Computed values

Within r2SCAN, Ta2V3Al (space group P63/mmc) is found to have a V/N of 15.0 Å3/atom.
tetragonal TiOTe (space group P4/nmm) was studied in r²SCAN+rVV10, where its calculated E_gap equals 0.00 eV.
monoclinic KNaCoO3 (potassium sodium cobalt oxide) (space group Cc) was studied in r²SCAN+rVV10, where its V/N equals 15.7 Å3/atom.
Within r²SCAN+rVV10, hexagonal (H3O)2NaAl3F12 (space group P63/mmc) is found to have a calculated E_gap of 8.08 eV.
Within r2SCAN, rhombohedral Fe3Ge4As3 (space group R-3m) is found to have a crystallographic density D_x of 7.84 g/cm^3, a formation energy with respect to competing phases of 197 meV atom⁻¹, a cohesive energy (E_coh) of 3.69 eV per atom and a density of states at the Fermi level of 0.06 per eV per atom.
Within r2SCAN, PrPd2In7 (space group I4/mmm) (remark: 4f moments left out) is found to have a magnetic moment of 0.00 μB per atom.
Within HSE06, rhombohedral HSi2O3Br (space group R3) is found to have a calculated min. direct gap of 7.36 eV.
Within HSE06, orthorhombic CsPbSb (cesium lead antimonide) (space group Imm2) is found to have a calculated E_gap of 1.08 eV.
orthorhombic Mg2HfO4 (magnesium hafnium oxide) (space group Imma) was studied in an optimally tuned hybrid (PBE-based), where its tuned short-range exact-exchange admixture equals 31.7 % and its mean-square spread of the Wannier orbital chosen for optimal tuning equals 0.97 Å².
monoclinic K2W3Mo3Se6 (potassium tungsten molybdenum selenide) (space group Pm) was studied in r²SCAN+rVV10, where its E_form equals -0.72 eV per atom.
monoclinic CrUO6 (chromium uranium oxide) (space group C2) was studied in r²SCAN+U, where its V/N equals 17.9 Å3/atom.
Within HSE06, tetragonal Tl2Cu2HfSe4 (thallium copper hafnium selenide) (space group P42/mcm) is found to have a calculated E_gap of 1.59 eV.